According to HSE06, the point defect O_N (next to 5 Ti and 1 Zr) in monoclinic ordered Hf₀.₂₅Zr₀.₇₅TiN [Pm, no. 6] (1 in 8) has a density of states within about 0.4 eV of the Fermi energy of 0.352 states/eV per atom. In experiments on HfO2 (P21/c), the formation enthalpy is -1113 kJ/mol (monoclinic, 298 K). According to TM, monoclinic hafnium(IV) oxide (remark: doubtful: it includes the strain energy of another functional's geometry) has a heat of formation of -3.66 eV atom⁻¹. At the r2SCAN+rVV10+SOC level, the point defect Hf_Al in B2 nickel monoaluminide [Pm-3m, no. 221] (12.5% Hf) shows a density of states within about 0.4 eV of the Fermi energy of 0.471 states/eV per atom. According to HSE06, the point defect Si_Zn in hexagonal zinc telluride [P6₄22, no. 181] (3.7% Si) has an a-axis length of 4.307 Å, a cell length c of 9.777 Å, an avg. dopant–NN distance (4 neighbors) of 2.816 Å and a volume change per atom of 0.251 %.